With PBE, we obtain for ZrTiO4 in C2/m (-1.5% biaxial strain in the (001) plane) a longest distance from Ti to its first shell of neighbours of 2.010 Å and a strain normal to the (001) plane of 1.584 %.
Calculations on cubic antiperovskite Ca3NSb (in the Ca3NBi lattice) with PBEsol yield a hole mass (harmonic mean over directions) of 0.146 m_e, a shear modulus (Hill average) of 50.10 GPa, a Young's modulus (Hill average) of 115.9 GPa, an elastic constant C11 of 123.0 GPa and an elastic constant C12 of 23.04 GPa.
Calculations on PCoO3 in P4mm, No. 99 (at a pressure of 5 GPa) with PBE+rVV10L+U yield a volume of 9.8 Å³/atom.
Calculations on Pb2SSe in P2_1/m, No. 11 with MACE-MPA-0 (machine-learned potential) yield a bulk modulus of 46 GPa.
With optB88-vdW, we obtain for β-silver aluminum oxide (at a pressure of 8 GPa) an enthalpy relative to the I4mm structure of -740.9 meV/atom.
With PET-OMAD-S (machine-learned potential), we obtain for a freestanding sheet of SnBiSbTe4 (biaxial strain ε∥ = -1.5%) an energy relative to the unstrained cell of 2.230 meV/atom and a mean in-plane stress, positive in tension of -1.070 N/m.
Calculations on IrPdNi2Si4 in Pm, No. 6 (biaxially strained by +1% in the (010) plane) with PBEsol yield a density of states within about 0.2 eV of the Fermi level of 0.281 states/eV per atom, an energy relative to the unstrained cell of 1.198 meV/atom and a mean in-plane stress, positive in tension of 1.452 GPa.
Calculations on InGa2AlSb4 in Cm with PBE (remark: doubtful: it includes the strain energy of another functional's geometry) yield a formation energy of -0.13 eV/atom.
Calculations on InAuO in Cmme, No. 67 (at a pressure of 9 GPa) with r2SCAN yield a density of states within about 0.2 eV of the Fermi level of 0.116 states/eV per atom.
With AM05, we obtain for Ga2Sb2Se3Te3 in C2/m, No. 12 a theoretical band gap of 0.00 eV.
Calculations on Li8HfO6 in R-3, No. 148 (biaxially strained by +2% in the (0001) plane) with PET-OMat-S (machine-learned potential) yield an energy relative to the unstrained cell of 3.980 meV/atom and a mean in-plane stress, positive in tension of 3.472 GPa.
Calculations on HfZrSe4 in P-4m2, No. 115 with HSE06@PBE (remark: doubtful: the k-points may have missed a band edge, or a crossing of bands) yield a theoretical band gap of 1.11 eV.